DFT results

According to r2SCAN + T-matrix and Boltzmann transport, Ga-site Mn in IGZO (#160) (ordered configuration, charge state 0, spin S = 4/2, n$_{def}$ = 1 × 10²⁰ cm⁻³) (remark: this method missed its lab check; leaves out scattering by the defect's spin or reorientation; the real, disordered material conducts heat much less well) has an avg. phonon-defect scattering rate (ΔIFC only, f = 0.5 THz) of 0.0029 ns⁻¹, an avg. phonon-defect scattering rate (ΔIFC only, f = 1 THz) of 0.041 ns⁻¹, an avg. phonon-defect scattering rate (ΔIFC only, f = 1.5 THz) of 0.22 ns⁻¹, an avg. phonon-defect scattering rate (ΔIFC only, f = 2 THz) of 0.86 ns⁻¹, an avg. phonon-defect scattering rate (ΔIFC only, f = 3 THz) of 16 ns⁻¹ and an avg. phonon-defect scattering rate (ΔIFC only, f = 4 THz) of 11 ns⁻¹.